First-principles data

We ran r²SCAN+rVV10 on InNbBr6 (#149) and found that its formation enthalpy is -0.97 eV/atom.
When AcCdPO (#166) is calculated with r²SCAN, the formation enthalpy is -1.98 eV/atom.
When Ho3N2 (#164) is calculated with r²SCAN+D4, the formation enthalpy is -1.65 eV/atom.
We ran r²SCAN+U+rVV10 on WCl3 (P63/mcm) and found that its formation enthalpy is -1.05 eV/atom.
We ran r²SCAN on VBO4 (#152) and found that its formation enthalpy is -2.50 eV/atom.
When BaSr5O6 (#12) is calculated with r²SCAN, the formation enthalpy is -2.92 eV/atom.
When BaGe2Te3Se2 (#227) is calculated with r²SCAN+rVV10, the formation enthalpy is -0.67 eV/atom.
We ran r²SCAN+U on MnTiGeO5 (P-1) and found that its formation enthalpy is -2.46 eV/atom.
When LiCuS (#216) is calculated with r²SCAN+D4, the formation enthalpy is -0.83 eV/atom.
When PrNiZnAl3 (#187) is calculated with r²SCAN, the formation enthalpy is -0.52 eV/atom.
We ran r²SCAN+D4 on Pa2Te (#129) and found that its formation enthalpy is -0.35 eV/atom.
When LiCuCl4 (#14) is calculated with r²SCAN+U+rVV10, the formation enthalpy is -1.00 eV/atom.
When Na5Cu3Ti4O12 (C2/m) is calculated with r²SCAN+U, the formation enthalpy is -2.40 eV/atom.
We ran r²SCAN+rVV10 on NaSnBi3 (R3m) and found that its formation enthalpy is -0.12 eV/atom.
We ran r²SCAN on CaHfNi2BiSb (#115) and found that its formation enthalpy is -0.66 eV/atom.
When TiTa4N6 (#182) is calculated with PBEsol, the formation enthalpy is -1.45 eV/atom.